{"formula": "orthorhombic AsCa3N", "case": "Eu(Ca), Wyckoff 4c, x = 0.01, y = 0.25, z = 0.04, in the chemical potential limit that most favors the defect", "xc": "r2SCAN with HSE06 band edges", "formation energy at the VBM for charge state +1 [eV]": -0.57, "formation energy at the VBM for charge state 0 [eV]": 0.24}
{"formula": "HfSnO4", "sg": "Cmmm", "case": "interstitial Hf, in the growth that favours it most", "xc": "r2SCAN with HSE06 band edges", "remark": "further charges may be stable", "formation energy at the VBM for charge state +4 [eV]": -6.10}